DFT results

According to r2SCAN with HSE06 band edges, a substitutional chlorine impurity at the oxygen site in cubic indium(III) oxide (remark: a further charge may be stable; this method missed its lab check) has a most positive stable charge state of 1 e and a lowest thermodynamically stable charge state of 0.00 e.
At the HSE06-D3(BJ)//r2SCAN+rVV10 level, the etch step (*Si)2(*SiBr)SiBr + H(g) → Si-H-Si, with the radical bridging the two atoms whose bond has parted (H• breaking the Si-Si back bond) on Si(100)-(2×1), with one Br on each dimer atom (1.18 nm² cell) (remark: not checked against measurements) shows an adsorption energy of the unreacted molecule (negative = exothermic) of -0.03 eV and a reaction energy relative to the separated reactants of -0.66 eV.
At the harmonic transition-state theory on rev-vdW-DF2 level, the reaction Ru(EtCp)2* → Ru(cyclo[C(CH2CH2)CHCHCHCH])(EtCp)* + H* on Ru(10-11) (remark: this method missed its lab check on barriers) shows a log10 of the forward rate coefficient in s⁻¹ at 200 °C of 5.6, a log10 of the forward rate coefficient in s⁻¹ at 300 °C of 6.7, a log10 of the forward rate coefficient in s⁻¹ at 400 °C of 7.5, a common logarithm of the rate constant of the back reaction in s⁻¹ per site, at 300 °C and unit coverages of -16.1 and a log₁₀ of the surface reaction probability per collision from the gas phase at 300 °C of 0.0.
According to HSE06 ΔSCF, a Si atom (bonded to 1 H at 1.60 Å, 1 O at 1.63 Å and 2 Si at 2.33 to 2.34 Å; bonded to the added H; 0.4 Å into the Si from the interface) at interstitial H (charge +1; 1.4 Å into the Si from the interface) in a stack of SiO2-covered Si(110) (remark: atoms' shifts narrowly missed their lab check; one small model of the interface; the frozen core made Si's shifts 12% too large in test molecules) has a change in the same atom's Si 2p binding energy on introducing the defect of 1.03 eV.
At the rev-vdW-DF2 level, CHC* on Si-terminated tetragonal MoSi2(112) (1.24 nm² surface supercell) (remark: not checked against measurements; the surface itself rearranges) shows an adlayer formation energy per adsorbate at 9.7/nm², with gaseous CH4 and H2 as reference states of 3.27 eV and an adlayer formation energy per adsorbate at 12.1/nm², with gaseous CH4 and H2 as reference states of 3.61 eV.
According to ωB97M-V//ωB97X-D3(BJ), gaseous RuCl(CO)⁺ (triplet, cation of: carbonylchlororuthenium) has an electronic energy difference E(quintet) − E(triplet) of 0.23 eV.
At the DFT-HSE06 level, a substitutional niobium impurity at the indium site in InAl7N8 (Cm, monoclinic) (chemically ordered alloy) shows a 0–0 transition energy for hole capture starting from charge state +1 of 2.80 eV, a reorganization energy for hole capture by the q = +1 defect of 0.72 eV, a mean phonon energy Eph for capture of a hole by the +1 charge state of 90 meV, a Huang–Rhys factor S (lower bound, hole capture, q = +1) of 8.0, a classical barrier height Eb for nonradiative h⁺ capture at q = +1 of 1.49 eV and a photoluminescence peak energy for radiative recombination of a valence-band hole with the defect in charge state +1 of 2.08 eV.
At the harmonic transition-state theory on optB88-vdW//rev-vdW-DF2 level, the reaction AlFI2* → AlI2* + F* on Al-terminated Al3Ta(110) (remark: the same calculation in rev-vdW-DF2 missed its lab check on barriers) shows a log10 of the forward rate coefficient in s⁻¹ at 200 °C of 6.1, a log10 of the forward rate coefficient in s⁻¹ at 300 °C of 7.3, a log10 of the forward rate coefficient in s⁻¹ at 400 °C of 8.2, a common logarithm of the rate constant of the back reaction in s⁻¹ per site, at 300 °C and unit coverages of 12.7 and a log₁₀ of the surface reaction probability per collision from the gas phase at 300 °C of 0.0.
According to DFT-r2SCAN, a substitutional potassium impurity at the hafnium site in ferroelectric orthorhombic hafnia has an unpaired-spin count for q = -1 of 0.0, an unpaired-spin count for q = -2 of 1 and an unpaired-spin count for q = -3 of 0.0.
According to PBEsol on r2SCAN+rVV10 geometries, a shorted capacitor of polar (Pca21) Hf0.5Zr0.5O2 (111) between Ru(0001) electrodes (6 cation planes thick, ordered alloy, hcp Ru strained to fit the film, abrupt single-domain model, polarization counted from cubic fluorite, with Ta in place of all the outermost cations and 1/2 O added for each outermost cation at its top interface, polarized away from the top interface) (remark: not checked against measurements) has an out-of-plane internal field E_int in the film (positive if parallel to the polarization) of 5.1 MV/cm.
At the r2SCAN on r2SCAN+rVV10 geometries level, a surface Mo atom (bonded to 2 O and 10 Mo, and to O and C of the adsorbate; 1.0 Å below the adsorbate-free surface's top heavy atom) beside intact adsorbed Mo(CO)6 on Mo(110)-(2×1)-O (θ = 1/2, 3-fold hollow sites) (surface coverage 0.89 nm⁻²) (remark: at best metastable, as a reacted form is lower) shows a ground-state Bader charge of Mo of 0.84 e and an atoms-in-molecules (AIM) charge on Mo with the core vacancy present and its charge counted of 0.38 e.
According to r2SCAN on r2SCAN+rVV10 geometries, a surface Al atom (bonded to 6 Ni and 4 Al, and to Cl of the adsorbate; 0.1 Å above the adsorbate-free surface's top heavy atom; one of 2 alike) beside intact adsorbed BCl3 on bare NiAl(110) surface (surface coverage 1.08 nm⁻²) has a ground-state Bader charge of Al of 1.74 e and an atoms-in-molecules (AIM) charge on Al with the core vacancy present and its charge counted of 0.32 e.